Simulation summary

According to r²SCAN on r²SCAN+rVV10 geometries, a surface Co atom (bonded to 9 Co, and to Cl of the adsorbate; level with the adsorbate-free surface's top heavy atom; one of 2 alike) beside reacted ClF3 (split into Cl (on Co) and 3 × F (on Co)) on bare Co(0001) (coverage 1.19 per nm²) (remark: other products may be lower) has a Bader charge of Co (ground state) of 0.15 e, a Bader charge of Co (with the core hole, counting its charge) of 0.02 e, a local spin moment of Co (ground state) of 1.87 μB and a local spin moment of Co (with the core hole) of 0.54 μB.